Cd₂CaSSe₂ in #44
functional: PET-OMat-S (machine-learned potential)
lowest optical-branch frequency at the BZ center (negative for an imaginary mode): 39.94 cm-1

Sn₂BiScCa₂O₉ in #65
functional: MACE-MPA-0 (machine-learned potential)
lowest optical-branch frequency at the BZ center (negative for an imaginary mode): -198.6 cm-1

InAlAgLiS₄ in #82
functional: PET-OMat-S (machine-learned potential)
lowest optical-branch frequency at the BZ center (negative for an imaginary mode): 53.42 cm-1

Fe₆ReGe₆ in #191
functional: PET-OMat-S (machine-learned potential)
lowest optical-branch frequency at the BZ center (negative for an imaginary mode): 52.97 cm-1

Pb₂BO₃Br in #150
functional: MACE-MPA-0 (machine-learned potential)
lowest optical-branch frequency at the BZ center (negative for an imaginary mode): 54.66 cm-1

Nb₂CoO₆ in #136
functional: CHGNet 0.3.0 (machine-learned potential)
lowest optical-branch frequency at the BZ center (negative for an imaginary mode): -92.01 cm-1

Ni₆PdSi₄ in #156
functional: MACE-MPA-0 (machine-learned potential)
lowest optical-branch frequency at the BZ center (negative for an imaginary mode): 47.88 cm-1

Ba2PtNiZn6 in Fm-3m
functional: SevenNet-l3i5 (machine-learned potential)
lowest optical-branch frequency at the BZ center (negative for an imaginary mode): -55.61 cm-1

BiCuPdSeS in #36
functional: SevenNet-0 (machine-learned potential)
lowest optical-branch frequency at the BZ center (negative for an imaginary mode): 28.03 cm-1

Mg5Pt6Al in Immm
functional: GGA-PBEsol
lowest optical-branch frequency at the BZ center (negative for an imaginary mode): 82.37 cm-1

TaW6Ti in P4/mmm
functional: GGA-PBEsol
lowest optical-branch frequency at the BZ center (negative for an imaginary mode): 128.1 cm-1

Cd₂Zn₂SeTe₃ in #38
functional: MACE-MPA-0 (machine-learned potential)
lowest optical-branch frequency at the BZ center (negative for an imaginary mode): 31.30 cm-1

AlB₂N₃ in #36
functional: GGA-PBEsol
lowest optical-branch frequency at the BZ center (negative for an imaginary mode): 314.9 cm-1
one-third of the trace of the high-frequency dielectric tensor: 4.756
directionally averaged long-wavelength refractive index: 2.181

Zn₄HfSc₃ in #123
functional: MACE-MPA-0 (machine-learned potential)
lowest optical-branch frequency at the BZ center (negative for an imaginary mode): 68.79 cm-1

FeGeAl in #107
functional: PET-OMat-S (machine-learned potential)
lowest optical-branch frequency at the BZ center (negative for an imaginary mode): 195.9 cm-1

Ni₃Pt₄Ru in #139
functional: MACE-MPA-0 (machine-learned potential)
lowest optical-branch frequency at the BZ center (negative for an imaginary mode): 80.59 cm-1

CdLi₂Si in #225
functional: GGA-PBEsol
lowest optical-branch frequency at the BZ center (negative for an imaginary mode): 126.4 cm-1

C2H4N4 in P21/c, at 1.5 GPa
functional: CHGNet 0.3.0+D3(BJ) (machine-learned potential)
lowest optical-branch frequency at the BZ center (negative for an imaginary mode): 43.29 cm-1

In3GaAl2PN5 in Cm
functional: PET-MAD-S 1.6 (machine-learned potential)
lowest optical-branch frequency at the BZ center (negative for an imaginary mode): 64.11 cm-1

PtSn₂HfS₈ in #12
functional: PET-OMAD-S (machine-learned potential)
lowest optical-branch frequency at the BZ center (negative for an imaginary mode): -43.13 cm-1

Ag₅Mg in #12
functional: SevenNet-0 (machine-learned potential)
lowest optical-branch frequency at the BZ center (negative for an imaginary mode): 71.90 cm-1

PbUSr₂O₆ in #225
functional: r²SCAN
lowest optical-branch frequency at the BZ center (negative for an imaginary mode): -220.0 cm-1

Bi₂Na₃Cs₃ in #156
functional: PET-OMAD-S (machine-learned potential)
lowest optical-branch frequency at the BZ center (negative for an imaginary mode): 24.10 cm-1

Ti3SbO2 in P-3m1
functional: MACE-MPA-0 (machine-learned potential)
lowest optical-branch frequency at the BZ center (negative for an imaginary mode): 76.61 cm-1

Pb2MgNSb in P4/mmm
functional: PET-OMat-S (machine-learned potential)
lowest optical-branch frequency at the BZ center (negative for an imaginary mode): -146.4 cm-1

AlFe₆Si in #123
functional: PET-OMat-S (machine-learned potential)
lowest optical-branch frequency at the BZ center (negative for an imaginary mode): 157.4 cm-1

Pd₆ScTe in #123
functional: GGA-PBEsol
lowest optical-branch frequency at the BZ center (negative for an imaginary mode): 68.22 cm-1

SrBaCl₄ in #123
functional: GAM
lowest optical-branch frequency at the BZ center (negative for an imaginary mode): 52.56 cm-1
one-third of the trace of the high-frequency dielectric tensor: 2.775
directionally averaged long-wavelength refractive index: 1.666
optical anisotropy Δn (ne − no): 0.000

Ag₈Nb in #139
functional: SevenNet-0 (machine-learned potential)
lowest optical-branch frequency at the BZ center (negative for an imaginary mode): 76.44 cm-1

NiCa₄S₆ in #167
functional: GGA-PBEsol
lowest optical-branch frequency at the BZ center (negative for an imaginary mode): 42.94 cm-1

SnNa₂I₄ in #65
functional: WC
lowest optical-branch frequency at the BZ center (negative for an imaginary mode): 33.87 cm-1

GaCo₂Fe₂ in #166
functional: GGA-PBEsol
lowest optical-branch frequency at the BZ center (negative for an imaginary mode): 197.0 cm-1